Computed values

Formula	Symmetry	Case	Functional	Remark	Result
orthorhombic AlBNP	Pmm2	-2.4% strain applied along the [001] axis	OFR2	-	volume 11.1 A^3/atom
hexagonal WMoTiC<sub>3</sub> (tungsten molybdenum titanium carbide)	P-6	-	PBEsol	without LO-TO splitting	ω<sub>max</sub>(Γ) 669 cm^-1
RhPd5	P4/mmm	-2% biaxial strain in the (100) plane	r2SCAN+D3(BJ)-ATM	-	volume 14.4 A^3/atom
rhombohedral Cd<sub>2</sub>Hg<sub>3</sub>Te<sub>5</sub> (cadmium mercury telluride)	R3m	(0001) biaxial strain, ε = -2%	HISS	-	calculated direct band gap 0.772 eV; elastic strain energy 7.395 meV/atom; mean biaxial stress (tension positive) -1.734 GPa